the Co₂Pt (001) surface [I4₁/amd] (16.4-Å-thick slab) was studied in PET-OMat-S (machine-learned potential), where its surface energy equals 2.0 J/m2.
Within r2SCAN, the Ga₂Al₂NP₃ (11-20) surface [P3m1] (9.2-Å-thick slab) (remark: doubtful: it includes the strain energy of another functional's geometry) is found to have a surface energy of 0.4 J/m2.
the VNi₅ (110) surface [C2/m] (6.3-Å-thick slab) was studied in PBEsol, where its surface energy equals 2.9 J/m2.
The (111) surface of Rb2WBr6 [Fm-3m] (17.9 Å film) was studied in optB88-vdW (remark: doubtful: it includes the strain energy of another functional's geometry), where its surface energy equals 0.2 J/m2.
The (11-20) surface of TiVMo2N4 [P-6m2] (7.0 Å film) was studied in HSE06 (remark: doubtful: it includes the strain energy of another functional's geometry), where its surface energy equals 2.8 J/m2.
Within BLYP, the AuAg₃ (001) surface [Cmcm] (7.1-Å-thick slab) (remark: doubtful: it includes the strain energy of another functional's geometry) is found to have a surface energy of 0.5 J/m2.
Within LDA, the ZrCuSi₂ (100) surface [P4/nmm] (3.7-Å-thick slab) (remark: doubtful: it includes the strain energy of another functional's geometry) is found to have a surface energy of 2.0 J/m2.
The (100) surface of NaAlSe2 [I4/mcm] (15.1 Å film) was studied in SevenNet-l3i5 (machine-learned potential), where its surface energy equals 0.1 J/m2.
Within MACE-MPA-0 (machine-learned potential), the NbPd₂ (100) surface [I4/mmm] (8.4-Å-thick slab) is found to have a surface energy of 2.1 J/m2.
Within HSE06, the HfZr₂CN₂ (100) surface [I4/mmm] (9.7-Å-thick slab) (remark: doubtful: it includes the strain energy of another functional's geometry) is found to have a surface energy of 3.2 J/m2.
Within PET-OMAD-S (machine-learned potential), the (100) surface of InGa2Al2P5 [I-4m2] (7.8 Å film) is found to have a surface energy of 0.9 J/m2.
Within r2SCAN, the GaAl₃As₃Sb (11-20) surface [P3m1] (10.2-Å-thick slab) is found to have a surface energy of 0.6 J/m2.
Within optPBE-vdW, the SrNiCuSi (11-20) surface [R3m] (4.0-Å-thick slab) (remark: doubtful: it includes the strain energy of another functional's geometry) is found to have a surface energy of 1.1 J/m2.
A (100) slab of BiF₃ (bismuth fluoride) [Pnma] (16.3-Å-thick slab) was studied in r2SCAN, where its surface energy equals 0.6 J/m2.
the Ta₁₀W (001) surface [C2/m] (6.2-Å-thick slab) was studied in r2SCAN, where its surface energy equals 3.0 J/m2.
the Ti₂TaRu₃ (100) surface [Cmmm] (8.7-Å-thick slab) was studied in vdW-DF3-opt1 (remark: doubtful: it includes the strain energy of another functional's geometry), where its surface energy equals 2.7 J/m2.
Within PBEsol, the (100) surface of UIrSi3 [I4mm] (6.2 Å film) is found to have a surface energy of 1.7 J/m2.
The (11-20) surface of PtAgBi6 [R-3] (10.5 Å film) was studied in HSE06 (remark: doubtful: it includes the strain energy of another functional's geometry), where its surface energy equals 0.4 J/m2.
the Nb₄N₅ (100) surface [I4/m] (10.2-Å-thick slab) was studied in HISS+SOC (remark: doubtful: it includes the strain energy of another functional's geometry), where its surface energy equals 2.1 J/m2.
Within SevenNet-0 (machine-learned potential), the Heusler UNi₂In (110) surface (4.5-Å-thick slab) is found to have a surface energy of 1.1 J/m2.
Within r2SCAN, the (11-20) surface of Cd2ZnS2Te [P3m1] (6.2 Å film) is found to have a surface energy of 0.3 J/m2.
The (11-20) surface of Al2PSb [R3m] (8.2 Å film) was studied in r²SCAN+D3(BJ)-ATM+SOC (remark: doubtful: it includes the strain energy of another functional's geometry), where its surface energy equals 0.7 J/m2.
Within LDA, the Zr₂AuGe₂ (100) surface [P4/mbm] (6.8-Å-thick slab) is found to have a surface energy of 1.9 J/m2.
the Au₅Ag (010) surface [Cmmm] (12.4-Å-thick slab) was studied in PET-MAD-S 1.6 (machine-learned potential), where its surface energy equals 1.0 J/m2.
Within PBEsol, the HfCu₂ (11-20) surface [P6/mmm] (10.6-Å-thick slab) is found to have a surface energy of 2.2 J/m2.
the SrCuBiS₃ (010) surface [P2₁/m] (7.9-Å-thick slab) was studied in PBEsol+D3(BJ) (remark: doubtful: it includes the strain energy of another functional's geometry), where its surface energy equals 1.0 J/m2.
Within PET-OMat-S (machine-learned potential), the (110) surface of FeCo2Al3 [P4/mmm] (8.0 Å film) is found to have a surface energy of 2.1 J/m2.
Within r2SCAN, the Y₃ScAl₄ (110) surface [P4/mmm] (4.9-Å-thick slab) is found to have a surface energy of 1.1 J/m2.
Within PBEsol, the BaPt₄Si₄ (001) surface [I4/m] (4.6-Å-thick slab) is found to have a surface energy of 1.1 J/m2.
the RbScTe₂ (11-20) surface [R-3m] (4.3-Å-thick slab) was studied in PBEsol, where its surface energy equals 0.3 J/m2.
the Hg₂Zn₃Se₃Te₂ (010) surface [Cm] (4.2-Å-thick slab) was studied in r²SCAN+D3(BJ)-ATM (remark: doubtful: it includes the strain energy of another functional's geometry), where its surface energy equals 0.3 J/m2.
Within r2SCAN, the MgGaNO (100) surface [Pca2₁] (11.2-Å-thick slab) is found to have a surface energy of 1.7 J/m2.